Simulation summary

[r²SCAN] Gd₂Sr₂Ge₂O (I4/mmm): field gradient Vzz (O) = 2.37 ×10²¹ V/m², field gradient's asymmetry (O) = 0.00, quadrupole coupling size (O) = 1.47 MHz, highest NQR line (O) = 0.440 MHz